DFT results

monoclinic KBaGdMo₃O₁₂ (No. 5) | r2SCAN+U | incompressibility: 60 GPa
tetragonal LiHgPO₄ (No. 113) | r2SCANh | static relative permittivity: 8
cubic AcH₂ (No. 225) | r²SCAN | shear modulus G: 33 GPa | Young's modulus E: 83 GPa
Heusler ScCu₂In (No. 225) | r²SCAN | calculated energy band gap: 0.0 eV
Fe4Zn9 (I-43m) | r²SCAN | average interband ε2 from 800 to 2500 nm: 38.3 | mean absorption cross section per unit volume of a small sphere in water at wavelengths from 700 to 1350 nm: 3.59 μm² per μm³ | mean absorption cross section per unit volume of a small sphere in water at wavelengths from 400 to 700 nm: 13.4 μm² per μm³
tetragonal Mg₂Ag (No. 139), (105) facet | r²SCAN | work function: 3.6 eV
HgCdTe2 (R3m) | HSE06+D3 | net magnetic moment μ: 0.0 μB per atom
rhombohedral Ni₄AlGe₃ (No. 146) | r²SCAN | formation energy from the elements: -0.2 eV/atom